DFT results

a-In–Ga–Zn–O with cation ratio In:Ga:Zn = 3:1:1, hydroxyl's O at interstitial H (charge +1) by r2SCAN with a full core hole (remark: such values missed their lab check; a learned potential made the glass; some sites include a lasting rearrangement of the glass) => centroid of the O K-edge absorption (over 528 to 548 eV, with 1 eV broadening, calibrated to ZnO's measured peak, highest of 16 sites) 539.57 eV, scatter (1σ) of the centroid of the O K-edge absorption (over 16 sites) 0.23 eV, shift of the onset of the O K-edge absorption (relative to the same atom without the defect, mean over 16 sites) 1.91 eV, shift of the onset of the O K-edge absorption (relative to the same atom without the defect, lowest of 16 sites) 0.93 eV, shift of the onset of the O K-edge absorption (relative to the same atom without the defect, highest of 16 sites) 2.43 eV, scatter (1σ) of the shift of the onset of the O K-edge absorption (over 16 sites) 0.39 eV
amorphous In-Ga-Zn oxide (In:Ga:Zn = 3:1:2), O atom (of those within 4 Å) whose 1s level changes most at an O vacancy (charge 0) by LAK with a full core hole on r2SCAN geometries (remark: such values missed their lab check; a learned potential made the glass; some sites may ionize in a larger cell; some sites include a lasting rearrangement of the glass) => centroid of the O K-edge absorption (over 528 to 548 eV, with 1 eV broadening, calibrated to ZnO's measured peak, highest of 14 sites) 538.98 eV, scatter (1σ) of the centroid of the O K-edge absorption (over 14 sites) 0.24 eV, shift of the onset of the O K-edge absorption (relative to the same atom without the defect, mean over 14 sites) -0.24 eV, shift of the onset of the O K-edge absorption (relative to the same atom without the defect, lowest of 14 sites) -0.73 eV, shift of the onset of the O K-edge absorption (relative to the same atom without the defect, highest of 14 sites) 0.06 eV, scatter (1σ) of the shift of the onset of the O K-edge absorption (over 14 sites) 0.23 eV
amorphous In-Ga-Zn oxide (In:Ga:Zn = 1:2:1), random O atom, defect-free by r2SCAN with a full core hole (remark: such values missed their lab check; a learned potential made the glass) => centroid of the O K-edge absorption (over 528 to 548 eV, with 1 eV broadening, calibrated to ZnO's measured peak, mean over the 3 sites where it's bonded to 1 In, 2 Ga and 1 Zn) 538.84 eV, centroid of the O K-edge absorption (over 528 to 548 eV, with 1 eV broadening, calibrated to ZnO's measured peak, mean over the 3 sites where it's bonded to 1 In, 1 Ga and 1 Zn) 538.67 eV
a-In–Ga–Zn–O with cation ratio In:Ga:Zn = 1:3:6, O atom (of those within 4 Å) whose 1s level changes most at an O vacancy (charge 0) by r2SCAN with a full core hole (remark: such values missed their lab check; a learned potential made the glass; some sites may ionize in a larger cell; some sites include a lasting rearrangement of the glass) => centroid of the O K-edge absorption (over 528 to 548 eV, with 1 eV broadening, calibrated to ZnO's measured peak, mean over 17 sites) 538.62 eV, centroid of the O K-edge absorption (over 528 to 548 eV, with 1 eV broadening, calibrated to ZnO's measured peak, lowest of 17 sites) 538.42 eV, centroid of the O K-edge absorption (over 528 to 548 eV, with 1 eV broadening, calibrated to ZnO's measured peak, highest of 17 sites) 539.10 eV, scatter (1σ) of the centroid of the O K-edge absorption (over 17 sites) 0.19 eV, centroid of the O K-edge absorption (over 528 to 548 eV, with 1 eV broadening, calibrated to ZnO's measured peak, mean over the 3 sites where it's bonded to 2 Ga and 1 Zn) 538.67 eV, centroid of the O K-edge absorption (over 528 to 548 eV, with 1 eV broadening, calibrated to ZnO's measured peak, mean over the 6 sites where it's bonded to 1 Ga and 3 Zn) 538.69 eV